Relaxed structures from a DFT study of one Cd atom on free-standing monolayer 1T-HfS2 with one S vacancy in the upper face

They can include metastable forms and reference structures, such as a clean host or a free molecule. Learned potentials proposed many of the starting structures, and made any amorphous part.

A slab (CdHf16S31), relaxed in r2SCAN+rVV10:
48
Lattice="14.5334 0 0 -7.2667 12.5863 0 0 0 17" pbc="T T F"
S 3.787 2.186 5.719
S 10.741 2.186 5.719
S 7.264 8.206 5.679
S -0.002 2.034 5.901
S 7.264 2.116 5.91
S 5.467 5.221 5.894
S 9.061 5.221 5.894
S -1.825 5.25 5.891
S 1.821 5.25 5.891
S -3.625 8.385 5.877
S -0.002 8.394 5.874
S 3.621 8.385 5.877
S -1.81 11.542 5.896
S 1.805 11.542 5.896
S -5.506 11.582 5.89
S 5.502 11.582 5.89
Hf 2.085 1.207 7.029
Hf 12.443 1.207 7.029
Hf 7.264 10.171 6.989
Hf -0.002 4.202 7.314
Hf -1.817 7.344 7.315
Hf 1.812 7.344 7.315
Hf 5.406 7.279 7.314
Hf 9.122 7.279 7.313
Hf -3.639 10.485 7.308
Hf -0.002 10.484 7.322
Hf 3.634 10.485 7.308
Hf 5.517 1.045 7.362
Hf 9.011 1.045 7.362
Hf 7.264 4.194 7.396
Hf 3.663 4.26 7.354
Hf 10.866 4.26 7.354
S 3.552 0.043 8.677
S 10.977 0.043 8.677
S 1.816 3.061 8.676
S 12.713 3.061 8.676
S 5.548 9.477 8.655
S 8.98 9.477 8.655
S 5.441 3.146 8.793
S 9.088 3.146 8.793
S -3.642 6.307 8.829
S -0.002 6.276 8.76
S 3.637 6.307 8.829
S 7.264 6.317 8.772
S -1.844 9.453 8.758
S 1.839 9.453 8.758
S -0.002 12.579 8.846
Cd 7.265 8.573 11.322

A slab (CdHf16S31), relaxed in r2SCAN+rVV10:
48
Lattice="14.5334 0 0 -7.2667 12.5863 0 0 0 17" pbc="T T F"
S 3.765 2.176 6.795
S 10.764 2.176 6.795
S 7.265 8.237 6.796
S -0.002 2.082 6.886
S -1.84 5.247 6.94
S 1.835 5.247 6.939
S -3.644 8.373 6.94
S -0.002 8.392 6.905
S 3.64 8.373 6.94
S -5.467 11.547 6.886
S 5.462 11.547 6.886
S -1.807 11.555 6.94
S 1.802 11.555 6.94
S 7.265 2.118 6.984
S 5.465 5.236 6.984
S 9.065 5.236 6.984
Hf 2.018 1.168 8.08
Hf 12.511 1.167 8.081
Hf 7.264 10.255 8.081
Hf -0.002 4.214 8.323
Hf -3.62 10.481 8.323
Hf 3.616 10.481 8.323
Hf 5.502 1.041 8.415
Hf 9.027 1.041 8.415
Hf 3.65 4.248 8.415
Hf 10.879 4.248 8.415
Hf -1.808 7.35 8.373
Hf 1.803 7.35 8.372
Hf 5.413 7.301 8.416
Hf 9.116 7.301 8.416
Hf -0.002 10.477 8.372
Hf 7.265 4.197 8.488
S 3.534 0.033 9.737
S 10.995 0.033 9.737
S 1.793 3.048 9.737
S 12.736 3.048 9.738
S 5.523 9.509 9.738
S 9.005 9.509 9.738
S -0.002 6.261 9.803
S -1.847 9.457 9.803
S 1.843 9.457 9.803
S 5.431 3.138 9.858
S 9.098 3.138 9.858
S -3.623 6.301 9.893
S 3.619 6.301 9.893
S 7.265 6.314 9.858
S -0.002 12.574 9.893
Cd -0.001 0.002 10.205

A slab (CdHf16S31), relaxed in r2SCAN+rVV10:
48
Lattice="14.5334 0 0 -7.2667 12.5863 0 0 0 17" pbc="T T F"
Cd 0.013 0 5.547
S 3.776 2.183 8.337
S 10.752 2.183 8.336
S 7.264 8.224 8.336
S -0.002 2.02 8.525
S 7.264 2.12 8.519
S -1.827 5.249 8.5
S 1.823 5.249 8.5
S 5.467 5.234 8.52
S 9.062 5.234 8.519
S -3.637 8.383 8.499
S -0.002 8.392 8.476
S 3.632 8.383 8.5
S -1.812 11.544 8.5
S 1.807 11.544 8.5
S -5.521 11.579 8.524
S 5.516 11.578 8.525
Hf 2.086 1.207 9.665
Hf 12.442 1.207 9.664
Hf 7.264 10.176 9.663
Hf -0.002 4.204 9.92
Hf -1.816 7.346 9.923
Hf 1.811 7.345 9.923
Hf -3.63 10.487 9.918
Hf -0.003 10.486 9.922
Hf 3.625 10.486 9.919
Hf 5.52 1.046 9.969
Hf 9.009 1.046 9.969
Hf 7.264 4.197 10.009
Hf 3.663 4.262 9.969
Hf 10.865 4.262 9.969
Hf 5.407 7.282 9.969
Hf 9.121 7.282 9.969
S 3.561 0.042 11.295
S 10.968 0.041 11.295
S 1.815 3.067 11.296
S 12.714 3.067 11.295
S 5.518 9.48 11.294
S 9.01 9.481 11.294
S 5.441 3.144 11.404
S 9.088 3.143 11.404
S -0.003 6.274 11.367
S 7.264 6.303 11.404
S -1.838 9.452 11.366
S 1.832 9.452 11.366
S -3.625 6.3 11.452
S 3.621 6.301 11.453
S -0.002 12.576 11.452
